| compound | symmetry | system | method | remark | result |
|---|---|---|---|---|---|
| BaAl2TiO6 | R3 | R3 order with 67% unlike pairs | PBEsol | - | mean atomic volume 13.4 Å3/atom |
| ordered Na0.25Li0.75AuBr2 | R-3m, rhombohedral | (0001) biaxial strain, ε = -1.2% | HSE06 | - | out-of-plane strain normal to (0001) 0.403 % |
| carbon dioxide | P42/mnm, tetragonal | - | vdW-DF-cx | doubtful | direction-averaged hole mass mh (harmonic mean) 4.052 m0 |
| MgTi2O4 | Fd-3m | -2.4% uniaxial strain along [111] | r2SCAN | - | mean atomic volume 10.7 Å3/atom |
| Ba5Bi2OS | P4/mmm, tetragonal | - | SCAN | - | mean atomic volume 37.2 Å3/atom |
| WNi7 | P-6m2 | - | vdW-DF | - | near-Fermi-level density of states (DOS, window half-width ≈ 0.2 eV) 0.993 states/eV per atom |
| ordered Ba0.5Sr0.5AuSH | P4mm, tetragonal | - | PET-MAD-S 1.6 (machine-learned potential) | without LO-TO splitting | highest-frequency Γ mode without LO–TO splitting 896 cm⁻¹ |
| Sc10Sb3As5Te2 | Amm2, orthorhombic | - | PBEsol | - | formation enthalpy -1.22 eV per atom |
| C18Cl12 | C2/c, monoclinic | - | rVV10 | - | lowest ω_opt(Γ) (< 0 if imaginary) 18.63 cm⁻¹ |
| Ir2CoAl3 | P4/mmm | - | MACE-MPA-0 (machine-learned potential) | - | bulk modulus 239 GPa |
| Zn3PrBi2 | P-3m1, trigonal | - | TASK | - | near-Fermi-level density of states (DOS, window half-width ≈ 0.2 eV) 0.866 states/eV per atom; spin polarization near the Fermi level 72.11 %; maximum spin magnetic moment on a single atom 2.146 μ_B |
| Fr2KScCl6 | Fm-3m, cubic | - | HSE06 | - | ρ_calc 3.653 g/cm3; average nearest-neighbor distance 2.833 angstrom; a-axis length 11.05 angstrom; ⟨dNN⟩ (Sc site, 6-fold coordination) 2.494 angstrom |
| Si2HCl5 | P21/c, monoclinic | 1 GPa | r²SCAN+D3(BJ) | - | first-shell Cl bond distance (max.) 2.045 angstrom; volume strain εV -9.349 % |
| CdSnSTe | I-4m2, tetragonal | - | PET-OMat-S (machine-learned potential) | - | formation enthalpy -0.32 eV per atom |
| ordered Ge1.25Si1.75C | Pm, monoclinic | 20 GPa | r2SCAN | - | a-axis length 6.845 angstrom; length of lattice vector b 3.327 angstrom; lattice constant c 10.18 angstrom; ρ_calc 4.622 g/cm3; average nearest-neighbor distance 1.997 angstrom; distance from silicon to the closest atom in its first coordination shell 1.837 angstrom |
| Ca3Ag2Ga | P4/mmm, tetragonal | (100) biaxial strain, ε = +2% | OFR2 | - | near-Fermi-level density of states (DOS, window half-width ≈ 0.2 eV) 0.598 states/eV per atom |
| cotunnite HfO2 | Pnma | +2% uniaxial strain along [010], other dimensions held | r2SCAN | - | average nearest-neighbor distance 2.124 angstrom; distance from hafnium to the closest atom in its first coordination shell 2.119 angstrom; first-shell Hf bond distance (max.) 2.599 angstrom |
| Mg2Ta3O8 | C2/m, monoclinic | - | WC | doubtful: it includes the strain energy of another functional's geometry | formation enthalpy -2.69 eV per atom |
| CrFe5Ga2 | I4/mmm, tetragonal | - | PET-OMat-S (machine-learned potential) | - | G_VRH 74.78 GPa; isotropic Young's modulus in the Voigt–Reuss–Hill (VRH) scheme 192.2 GPa; elastic tensor component C11 287.0 GPa; elastic tensor component C12 22.66 GPa; elastic tensor component C13 130.1 GPa; elastic tensor component C33 203.6 GPa |
| ordered In0.25Ga0.75P0.25Sb0.75 | Amm2, orthorhombic | (100) biaxial strain, ε = +1.5% | r2SCAN | doubtful: the gap is so narrow that the bands may be crossed or inverted | theoretical Eg^dir 0.070 eV |
| ZrTaS2Te2 | P3m1 | -3.6% uniaxial strain along [1-100] | LDA | - | theoretical Eg 0.00 eV |
| Y3Sc3RhPbSi | P-6, hexagonal | -3.6% biaxial (0001) strain at constant perpendicular cell length | vdW-DF3-opt2 | - | strain-induced change in total energy 35.41 meV/atom; avg. in-plane stress (+ = tension) -7.133 GPa |
| LaCu2Ga2 | P4/nmm, tetragonal | - | PBEsol | - | bulk modulus 96 GPa |
| HfPdCuIn | F-43m, cubic | - | LAK | - | mean atomic volume 17.7 Å3/atom |
| Sc4Sb2GeP | P-3m1 | - | PBEsol | - | formation enthalpy -1.04 eV per atom |
| Ag5HF4 | R-3m, rhombohedral | - | r2SCAN | - | near-Fermi-level density of states (DOS, window half-width ≈ 0.2 eV) 0.059 states/eV per atom |
| BiTeS | C2/m, monoclinic | (001) biaxial strain, ε = -1% | PBEsol | - | first-shell S bond distance (max.) 2.938 angstrom; out-of-plane strain normal to (001) 0.043 % |
| Ca2Cu2BiSb | P-4m2, tetragonal | - | r2SCAN | - | bulk modulus 57 GPa |
| IrTi7 | Fm-3m, cubic | - | r2SCAN | - | mean atomic volume 16.5 Å3/atom |
| PuZn2 | P6/mmm, hexagonal | - | r2SCAN | - | formation enthalpy -0.36 eV per atom |
| Au12Zn3Cu | Im-3m, cubic | - | OFR2 | doubtful: the k-mesh, or the interpolation on it, may be too coarse | near-Fermi-level density of states (DOS, window half-width ≈ 0.4 eV) 0.328 states/eV per atom |
| Cr3Rh13 | Amm2, orthorhombic | - | PET-OMat-S (machine-learned potential) | - | lowest ω_opt(Γ) (< 0 if imaginary) 97.47 cm⁻¹ |